Calculated properties

* otherwise H-terminated 4H-SiC(000-1) with bilayer steps, reaction SiCl2(g) → SiCl2* (addition to dangling bonds; the Si atom bridges the two sites) at two neighbouring atoms of a step's edge (bare Si and bare Si), 2.62 nm² cell: r2SCAN+rVV10 Si–Si interatomic distance in the product geometry, shorter of the two new bonds 2.43 Å, newly formed Si–Si bond length in the product (longer of two) 2.43 Å